[PET-OMat-S (machine-learned potential)] Fe2Co4PbSi (R-3m), -0.5% biaxial strain in the (0001) plane: volume per atom = 12.6 Å³/atom
[PET-OMat-S (machine-learned potential)] CdAg₂GeSe₄ (P1, no. 1): formation energy per atom = -0.31 eV per atom
[GGA-PBEsol] thortveitite-type Mg₂As₂O₇: hole effective mass (harmonic mean over directions) = 1.323 m₀
[GGA-PBE] Ni₃PtSi₄ (Pmc2₁, no. 26): electronic DOS in a window of about ±0.4 eV centered on the Fermi energy = 0.294 states/eV per atom
[PET-OMat-S (machine-learned potential)] ordered PtGe₀.₅Si₀.₅ (P2₁/m, no. 11): formation energy per atom = -0.57 eV per atom
[DFT-LDA] GaIn₃Te₂Se₂ (P3m1, no. 156): calculated band-gap energy = 0.00 eV
[r2SCAN meta-GGA] cubic NbN: electronic DOS in a window of about ±0.2 eV centered on the Fermi energy = 0.475 states/eV per atom
[GFN1-xTB (tight binding)] ZrTi3O8 (C222), +3% uniaxial strain along [001]: strain energy per atom = 4.693 meV per atom, longitudinal stress in uniaxial tension (+) or compression (−) = 4.614 GPa